{"compound": "TaAuZn2", "space_group": "P4/mmm", "method": "r2SCAN", "volume [Å³/atom]": 16}
{"compound": "CrF6SnZn", "space_group": "Cc", "method": "r2SCAN+U", "volume [Å³/atom]": 15}